Calculated properties

germanium monoxide, 2D form
functional: HSE06
ionisation energy: 6.24 eV

GaInAs₂ [Cm], uniaxial [100] strain of -1.2%
functional: PBE
first-shell As bond distance (max.): 2.674 angstrom
strain averaged over the two transverse directions: 0.314 %

FeCr₂InO₄Cl₄, 2D form
functional: PBEsol
remark: not the ground state
WF: 5.98 eV

B2 NiGa [Pm-3m], on the lattice of NiAl
functional: revPBE
calculated band gap: 0.00 eV

B₂NAs [C2/m]
functional: r2SCAN
average DOS within approximately ±0.2 eV of the Fermi level: 0.135 states/eV per atom

L12 Pt3In [Pm-3m]
functional: PBE
remark: without LO-TO splitting
highest-frequency Γ mode without LO–TO splitting: 174 cm⁻¹

Ga₃N₂P [P6₃mc], at 3 GPa
functional: r2SCAN
average DOS within approximately ±0.4 eV of the Fermi level: 0.049 states/eV per atom

LuCdKH₆ [P3m1]
functional: SevenNet-0 (machine-learned potential)
remark: doubtful: it relaxed to a cell whose proportions differ from the given one's by over 8%
volume: 12.2 A^3/atom